Simulation summary

| crystal | system | functional | minimum interatomic distance between Hf of the adsorbed molecule and C of the inhibitor layer [angstrom] | height of the precursor's Hf relative to the undisturbed layer's topmost non-H atom [angstrom] | Bader charge of the adsorbate [e] |
|---|---|---|---|---|---|
| clean Ru(0001) surface | tetrakis(dimethylamido)hafnium adsorbed on a full inhibitor layer of iodoethane (bound by EtI → C2H4* + I* + ½ H2; 2.5 per nm²), 1.57 nm² cell | r²SCAN+rVV10 | 3.83 | 3.7 | 0.00 |